Calculated properties

Calculations on Cs2AgYBr6 (space group P4/mmm) with PET-OMat-S (machine-learned potential) yield a min. optical phonon freq. at Γ (imag. as negative) of 12.89 cm-1.
Calculations on WRu3N4 (space group P-3m1) with PET-MAD-S 1.6 (machine-learned potential) yield a min. optical phonon freq. at Γ (imag. as negative) of -85.38 cm-1.
With PBE, we obtain for a 2D form of TiSSe a min. optical phonon freq. at Γ (imag. as negative) of 119.6 cm-1.
Calculations on CuAu-ordered In0.5Ga0.5Sb with r2SCAN yield a min. optical phonon freq. at Γ (imag. as negative) of 37.48 cm-1.
Calculations on Sr2PbZrO6 (space group P4/mmm) with PBEsol yield a min. optical phonon freq. at Γ (imag. as negative) of -87.78 cm-1.
With PBEsol, we obtain for ordered Mg0.5Zn0.5O (space group R3m) a min. optical phonon freq. at Γ (imag. as negative) of 117.1 cm-1, a mean high-frequency relative permittivity of 3.867 and a polarization-averaged long-wavelength refractive index of 1.967.
With PBE, we obtain for Ba2SrTi3O9 (space group Pmm2) a min. optical phonon freq. at Γ (imag. as negative) of -104.9 cm-1.
Calculations on BaMoO2S (space group P4/mmm) with MACE-MPA-0 (machine-learned potential) yield a min. optical phonon freq. at Γ (imag. as negative) of -192.6 cm-1.
With PBEsol, we obtain for LiH (space group Fm-3m) (-3% (111) biaxial strain) a min. optical phonon freq. at Γ (imag. as negative) of 686.2 cm-1 and a mean high-frequency relative permittivity of 4.851. In experiments on unstrained LiH (Fm-3m), the electronic permittivity is 3.6 (table mostly at 300 K).
With PET-OMat-S (machine-learned potential), we obtain for ordered Sc0.5Al0.5N (space group P4/mmm) (+2% uniaxial strain parallel to [100]) a min. optical phonon freq. at Γ (imag. as negative) of 83.83 cm-1.
Calculations on LiMg2Pt (space group Fm-3m) (+0.5% (001) biaxial strain) with PBE yield a min. optical phonon freq. at Γ (imag. as negative) of 151.8 cm-1.
Calculations on a sheet of TaSe2 (+1% uniaxial strain in its plane, at right angles to a shortest lattice vector) with PBEsol yield a min. optical phonon freq. at Γ (imag. as negative) of 134.1 cm-1.
With PBE+D3(BJ), we obtain for chalcopyrite CdSiAs2 (space group I-42d) (+1.5% (001) biaxial strain) a min. optical phonon freq. at Γ (imag. as negative) of 41.28 cm-1.
Calculations on HfMoN (space group P3m1) with PET-OMAD-S (machine-learned potential) yield a min. optical phonon freq. at Γ (imag. as negative) of 109.0 cm-1.
With MACE-MPA-0 (machine-learned potential), we obtain for Sc5B2N7 (space group C2/m) a min. optical phonon freq. at Γ (imag. as negative) of -221.6 cm-1.
With PBEsol, we obtain for ordered Ta0.5Nb0.5HfSi2 (space group Pmmm) a min. optical phonon freq. at Γ (imag. as negative) of 42.92 cm-1.